Crystal; Symmetry; Method; Remark; Energy of formation [eV per atom]
LuNO2Ti; I2_12_12_1; MACE-MPA-0 (machine-learned potential); -; -2.8
In2Pt3Te2; R-3m; r²SCAN; -; -0.3
TaNbW6; P4/mmm; LAK; -; 0.0
ordered In0.75Ga0.25Sb; R3m; LAK; doubtful: it includes the strain energy of another functional's geometry; -0.3
Br4Cl2Rb2Ti; C2/m; GGA-PBEsol; -; -1.7
CuSiZr; P-6m2; TM; doubtful: it relaxed to a cell whose proportions differ from the given one's by over 8%; -0.7
ordered In0.6Ga0.4P0.4As0.6; C2; WC; doubtful: it includes the strain energy of another functional's geometry; -0.3
ordered Lu2CS0.5Se0.5; P-6m2; HSE06; -; -1.4